Task: estimate the harmonic transition-state theory on r2SCAN+rVV10//rev-vdW-DF2 result for the reaction AlH3(N(CH3)3)* → AlH3* + N(CH3)3* on Al/Sc-terminated Al3Sc(111) precovered with 5.2 I per nm² (periodic surface cell of 1.16 square nanometres) (remark: the same calculation in rev-vdW-DF2 missed its lab check on clean surfaces' barriers; the layer rearranges into a higher form than its reference, and a lower one may exist; no saddle was found on the path; may be too fast, as any rise to the separated fragments isn't counted).
Answer: log₁₀ of the forward rate constant kf (s⁻¹) at 200 °C 1.4, log₁₀ of the forward rate constant kf (s⁻¹) at 300 °C 3.8 and log₁₀ of the forward rate constant kf (s⁻¹) at 400 °C 5.5

Task: estimate the harmonic transition-state theory on RPBE//rev-vdW-DF2 result for the surface reaction Al(CH3)3(ads) + MoF5(ads) → Al(CH3)3F(ads) + MoF4(ads) on Mo(110) (remark: only an estimate, as no saddle converged; further bonds break past the saddle).
Answer: base-10 logarithm of the per-site forward rate constant in s⁻¹ at 200 °C and unit coverages 3.9, base-10 logarithm of the per-site forward rate constant in s⁻¹ at 300 °C and unit coverages 5.7, base-10 logarithm of the per-site forward rate constant in s⁻¹ at 400 °C and unit coverages 7.0 and log10(k_rev/s⁻¹) at 300 °C, per site at unit coverages 1.2

Q: What does harmonic transition-state theory on optB88-vdW//rev-vdW-DF2 give for the reaction Ir(EtCp)(cod)* → Ir(cod)* + (EtCp)* on Ir(111) precovered with 5.6 CO per nm² (1.61 nm² cell, cod: 1,5-cyclooctadiene) (remark: the same calculation in rev-vdW-DF2 missed its lab check on clean surfaces' barriers; the barrier may be too high, as the path starts above the reactants' lowest state; DFT didn't follow the whole path; may be too fast, as any rise to the separated fragments isn't counted)?
A: The log₁₀ of the forward rate constant kf (s⁻¹) at 200 °C is -1.7, the log₁₀ of the forward rate constant kf (s⁻¹) at 300 °C is 0.8 and the log₁₀ of the forward rate constant kf (s⁻¹) at 400 °C is 2.5.

Task: estimate the harmonic transition-state theory on r2SCAN+rVV10//rev-vdW-DF2 result for splitting of chemisorbed CH3CH2CH2 into adsorbed CH3CHCH2 and a hydrogen adatom on Al-terminated NiAl(100) (remark: the same calculation in rev-vdW-DF2 missed its lab check on barriers; the barrier may be too low, as DFT didn't follow the whole path).
Answer: log₁₀ of the forward rate constant kf (s⁻¹) at 200 °C 4.0, log₁₀ of the forward rate constant kf (s⁻¹) at 300 °C 5.5, log₁₀ of the forward rate constant kf (s⁻¹) at 400 °C 6.7 and log10(k_rev/s⁻¹) at 300 °C, per site at unit coverages 1.8